Fe2OsPt (space group P4/mmm) by SevenNet-l3i5 (machine-learned potential) (remark: doubtful: it relaxed to a cell whose proportions differ from the given one's by over 8%) -> Voigt–Reuss–Hill shear modulus 36.14 GPa, E_VRH 103.6 GPa, highest Γ-point phonon frequency of the simulation cell 278.0 1/cm, ν (Hill average) 0.433, longitudinal wave speed cL in a polycrystal 4.477 km/s, polycrystalline transverse sound velocity 1.534 km/s
GaInS3 (space group R3c) by SevenNet-l3i5+D3(BJ) (machine-learned potential) -> Voigt–Reuss–Hill shear modulus 12.90 GPa, E_VRH 36.46 GPa, single-crystal elastic constant C11 116.9 GPa, single-crystal elastic constant C12 84.71 GPa, single-crystal elastic constant C13 36.67 GPa, single-crystal elastic constant C33 97.40 GPa
GeHf2Si (space group Pmmm) by PET-OMAD-S (machine-learned potential) -> Voigt–Reuss–Hill shear modulus 40.29 GPa, E_VRH 109.1 GPa
Al2AsGa2Sb3 (space group P-4m2) by MACE-MPA-0 (machine-learned potential) -> Voigt–Reuss–Hill shear modulus 26.44 GPa, E_VRH 68.12 GPa, single-crystal elastic constant C11 94.61 GPa, single-crystal elastic constant C12 23.76 GPa, single-crystal elastic constant C13 42.79 GPa, single-crystal elastic constant C33 75.13 GPa